Calculated properties

- In3Al3Sb2As4 [P3m1, No. 156]: PET-OMAD-S+D3(BJ) (machine-learned potential) lowest Γ-point phonon frequency excluding acoustic modes (imaginary reported as negative) 27.74 cm-1